Calculated properties

delafossite AgAlO2 (R-3m); r²SCAN; modulus of rigidity (G): 63 GPa; E: 170 GPa
SrFe4C3 (P4/mmm, #123); r²SCAN; bulk modulus K: 127 GPa